compound, system, method, remark, energy relative to the wurtzite film [meV per formula unit]
layered hexagonal (held flat) AlN with Sc on 8.33% of the cation sites, "clamped to the wurtzite phase's (0001) plane at -3% biaxial strain, one quasi-random Al44Sc4N48 cell", HSE06 on r2SCAN+rVV10 geometries, not checked against measurements, 637.7
layered h-AlN (constrained to planar sheets), clamped to the wurtzite phase's (0001) plane at -3% biaxial strain, r²SCAN, not checked against measurements, 707.1